Computed values

r2SCAN+rVV10 and r2SCAN run on CuGaTeSe (I2_12_12_1, no. 24) finished: largest longitudinal piezoelectric stress constant = 0.08 C m⁻², max. longitudinal piezo coefficient d = 1.0 pC/N, largest shear piezoelectric modulus d = 1.9 pC/N, magnitude of the hydrostatic piezoelectric strain constant = 0.0 pC/N, longitudinal piezoelectric g constant maximised over direction = 8.5 mV m/N, highest electromechanical coupling constant K² (thickness mode) = 0.0 %